crystal; case; functional; remark; result
single Sb adatom on a free-standing pristine 1H-NbS2 monolayer; where it lands; rev-vdW-DF2; the same calculation in r2SCAN+rVV10 missed its lab check; distance from the sheet's mid-plane 2.99 Å
Ti (single atom) / free-standing pristine 1L InSe; at its deepest site; r2SCAN+rVV10; a lower state that displaces an atom of the sheet isn't counted; "distance from the sheet's mid-plane 0.00 Å; Bader charge of Ti 1.02 e; Hirshfeld moment of Ti 1.50 μB; net spin moment 2 μB; shortest Ti-Se distance 2.58 Å; shortest Ti-In distance 2.69 Å"
one Sb atom on free-standing graphene with a six-atom hole (one ring) whose 6 rim atoms are replaced by N; where it lands; r2SCAN+rVV10; this method missed its lab check; distance from the sheet's mid-plane 0.00 Å
one Nb atom on free-standing single-layer h-BN with a one-ring hole of six atoms, mono-H-terminated at its 6 rim atoms; at its deepest site; r2SCAN+rVV10; -; "distance from the sheet's mid-plane 0.53 Å; Bader charge of Nb 0.76 e; Hirshfeld moment of Nb 2.50 μB; net spin moment 3 μB; shortest Nb-H distance 1.86 Å; shortest Nb-B distance 2.28 Å"
one V atom on suspended monolayer 1H-MoS2 where the two S atoms of one column are both exchanged for O; where it lands; r2SCAN+rVV10; this method missed its lab check; distance from the sheet's mid-plane 2.25 Å
one Mo atom on free-standing graphene with a 21.8° tilt boundary of pentagons and heptagons; at the transition state for passing through; r2SCAN+rVV10; -; "distance from the sheet's mid-plane 0.41 Å; Bader charge of Mo 1.58 e; Hirshfeld moment of Mo 1.06 μB; net spin moment 1 μB; shortest Mo-C distance 1.91 Å; deformation energy of the sheet 11.02 eV"
one Ru atom on free-standing monolayer 1H-MoTe2 with two Te vacancies, one in each face and as close as they can be; at the transition state for passing through; r2SCAN+rVV10; -; "distance from the sheet's mid-plane 0.00 Å; Bader charge of Ru -0.37 e; Hirshfeld moment of Ru 1.06 μB; net spin moment 2 μB; shortest Ru-Mo distance 2.34 Å; deformation energy of the sheet 2.35 eV"
single Sr adatom on a free-standing pristine 1H-MoTe2 monolayer; where it lands; r2SCAN+rVV10; this method missed its lab check; distance from the sheet's mid-plane 4.14 Å
one Al atom on free-standing pristine monolayer h-BN, at 2% biaxial tension; where it lands; r2SCAN+rVV10; this method missed its lab check; distance from the sheet's mid-plane 2.49 Å
one Li atom on free-standing monolayer 1H-MoTe2 with one Mo vacancy; where it lands; r2SCAN+rVV10; this method missed its lab check; distance from the sheet's mid-plane 3.34 Å
one Fe atom on defect-free freestanding single-layer 1T-TiS2; where it lands; r2SCAN+rVV10; this method missed its lab check; distance from the sheet's mid-plane 1.97 Å
isolated Cr atom on substrate-free 1T-HfSe2 single layer with a cross-layer Se vacancy pair on nearest-neighbour top and bottom sites; at the transition state for passing through; r2SCAN+rVV10; -; "distance from the sheet's mid-plane 0.31 Å; Bader charge of Cr 0.12 e; shortest Cr-Se distance 2.63 Å; shortest Cr-Hf distance 2.73 Å; deformation energy of the sheet 0.40 eV"
single Nb adatom on suspended graphene with a Stone–Wales (55-77) defect; where it lands; r2SCAN+rVV10; this method missed its lab check; distance from the sheet's mid-plane 1.39 Å
one Mo atom on a free-standing trigonal-prismatic (1H) MoTe2 monolayer lacking one Te atom in the upper face and the Te atom directly beneath it; where it lands; r2SCAN+rVV10; this method missed its lab check; distance from the sheet's mid-plane 1.48 Å
single H atom on freestanding graphene with one N-substituted nanopore (six-carbon ring removed, all 6 rim C atoms replaced); where it lands; r2SCAN+rVV10; -; "distance from the sheet's mid-plane 0.00 Å; Bader charge of H 0.55 e; magnetic moment in the PAW sphere of H 0.00 μB; shortest distance from the guest H to the sheet's N 1.02 Å; largest displacement of an atom of the sheet 0.06 Å"
one Cr atom on defect-free freestanding single-layer 1T-SnS2; at the transition state for passing through; r2SCAN+rVV10; -; "distance from the sheet's mid-plane 0.02 Å; Bader charge of Cr 1.03 e; Hirshfeld moment of Cr 2.68 μB; net spin moment 2 μB; shortest Cr-S distance 2.25 Å; shortest Cr-Sn distance 2.50 Å"
one Ti atom on free-standing graphene with a divacancy whose 4 rim atoms are replaced by O; at its deepest site; r2SCAN+rVV10; a lower state that displaces an atom of the sheet isn't counted; "distance from the sheet's mid-plane 0.01 Å; Bader charge of Ti 1.94 e; Hirshfeld moment of Ti 0.00 μB; net spin moment 0 μB; shortest Ti-O distance 1.90 Å; shortest Ti-C distance 1.94 Å"
one W atom on free-standing graphene with a six-atom hole (one ring) whose 6 rim atoms each carry one H; at the transition state for passing through; r2SCAN+rVV10; -; "distance from the sheet's mid-plane 0.38 Å; Bader charge of W 0.92 e; Hirshfeld moment of W 2.95 μB; net spin moment 4 μB; shortest W-H distance 1.78 Å; shortest W-C distance 2.08 Å"
Cr adatom on free-standing 1H-WS2 monolayer with a WS_6 vacancy, one W removed with all six nearest S; where it lands; r2SCAN+rVV10; this method missed its lab check; distance from the sheet's mid-plane 0.00 Å
one Mo atom on free-standing monolayer 1H-TaS2 with two S vacancies, one in each face and as close as they can be; at the transition state for passing through; rev-vdW-DF2; -; "distance from the sheet's mid-plane 0.00 Å; Bader charge of Mo 0.01 e; Hirshfeld moment of Mo 0.00 μB; net spin moment 0 μB; shortest Mo-Ta distance 2.40 Å; shortest Mo-S distance 2.51 Å"
one Y atom on free-standing graphene with a divacancy whose 4 rim atoms are replaced by O; at its deepest site; r2SCAN+rVV10; -; "distance from the sheet's mid-plane 0.22 Å; Bader charge of Y 2.14 e; Hirshfeld moment of Y 0.00 μB; net spin moment 0 μB; shortest Y-O distance 2.15 Å; shortest Y-C distance 2.45 Å"
one W atom on free-standing monolayer 1H-MoSe2 with a vacancy of one Mo and all its six Se neighbours; at its deepest site; r2SCAN+rVV10; -; "distance from the sheet's mid-plane 0.33 Å; Bader charge of W 0.84 e; Hirshfeld moment of W 0.00 μB; net spin moment 2 μB; shortest W-Se distance 2.54 Å; shortest W-Mo distance 2.66 Å"
one Re atom on a free-standing trigonal-prismatic (1H) MoS2 monolayer lacking one S atom in the upper face and the S atom directly beneath it; where it lands; r2SCAN+rVV10; this method missed its lab check; distance from the sheet's mid-plane 1.40 Å
single hafnium atom on free-standing graphene with a divacancy whose 4 rim carbons each carry one H; where it lands; r2SCAN+rVV10; this method missed its lab check; distance from the sheet's mid-plane 0.99 Å
one Na atom on free-standing graphene with a divacancy whose 4 rim atoms are replaced by O; at the transition state for passing through; r2SCAN+rVV10; -; "distance from the sheet's mid-plane 0.00 Å; Bader charge of Na 0.88 e; shortest Na-O distance 2.02 Å; deformation energy of the sheet 0.64 eV"
one Li atom on free-standing graphene with a six-atom hole (one ring) whose 6 rim atoms each carry one H; at the transition state for passing through; r2SCAN+rVV10; -; "distance from the sheet's mid-plane 0.00 Å; Bader charge of Li 0.91 e; shortest Li-H distance 1.74 Å; shortest Li-C distance 2.25 Å; deformation energy of the sheet 0.86 eV"
one Ti atom on free-standing monolayer 1H-WSe2 with two Se vacancies, one in each face and as close as they can be; where it lands; r2SCAN+rVV10; this method missed its lab check; distance from the sheet's mid-plane 1.89 Å
one Ir atom on free-standing graphene with a divacancy whose 4 rim atoms are replaced by O; where it lands; r2SCAN+rVV10; this method missed its lab check; distance from the sheet's mid-plane 2.06 Å
individual C atom on a suspended single-layer h-BN membrane with an isolated boron monovacancy; at the transition state for passing through; r2SCAN+rVV10; -; "distance from the sheet's mid-plane 0.00 Å; Bader charge of C 1.29 e; magnetic moment in the PAW sphere of C 0.40 μB; shortest distance from the guest C to the sheet's N 1.41 Å; largest displacement of an atom of the sheet 0.35 Å; deformation energy of the sheet 0.80 eV"
lone tin adatom on suspended monolayer 1H-TaS2 with a tantalum monovacancy; at the transition state for passing through; rev-vdW-DF2; -; "distance from the sheet's mid-plane 1.87 Å; Bader charge of Sn 1.15 e; Hirshfeld moment of Sn 0.00 μB; net spin moment 0 μB; shortest Sn-S distance 2.42 Å; deformation energy of the sheet 1.28 eV"
lone titanium adatom on suspended monolayer 1H-MoTe2 with a molybdenum monovacancy; where it lands; r2SCAN+rVV10; this method missed its lab check; distance from the sheet's mid-plane 2.98 Å
one Xe atom on free-standing graphene with a ten-atom hole (two fused rings) whose 8 rim atoms each carry one H; at the transition state for passing through; r2SCAN+rVV10; -; "distance from the sheet's mid-plane 0.01 Å; lateral distance from the defect's centre 0.00 Å; Bader charge of Xe 0.04 e; shortest distance from the guest Xe to the sheet's H 2.72 Å; shortest distance from the guest Xe to the sheet's C 3.40 Å; widening of the opening (mean in-plane move of the nearest atoms away from the guest) 0.09 Å"